At the GGA-PBEsol level, Zr at the Al/TiN coincidence phase boundary with (111) planes facing each other and Ti-terminated TiN (A = 0.90 nm² per solute, coincidence lattice of 13:12 surface meshes, azimuthal rotation 16.1°, TiN strained by -1.7% and -1.7%) (remark: not checked against measurements; an idealized interface, with no sites tried inside the TiN; may depend on the cell's size) shows a segregation energy at the most stable site, relative to a substitutional site in bulk Al (negative = favorable segregation) of -0.37 eV.
At the r²SCAN level, fcc Al symmetric tilt Σ5 (210)/[001] GB with Si solute (solute swapped for an Al atom 2.0 Å from the plane of the boundary, one per 0.89 nm² of boundary area) (remark: this method missed its lab check) shows a segregation energy relative to a substitutional site in bulk Al (negative = favorable segregation) of -0.14 eV.